Calculated properties

Q: What does DFT-PBEsol give for AlCoO3 in Pm-3m, No. 221?
A: The net magnetic moment is 0.2 μB/atom.